Calculations on the •Si≡C3 defect near the SiO2/4H-SiC(11-20) interface (0.8 Å into the 4H-SiC from interface 2, total charge +1, reaction: Si-H + H in a bond of the channel → bare Si + H2) with hybrid DFT (HSE06) (remark: one path at one site in one model; an end point may not be fully relaxed; the path dips below its start; this method missed its lab check) yield an energy of the initial state relative to the neutral dangling bond alone, H2 in the gas and a hole at the valence edge of 4H-SiC of -0.85 eV.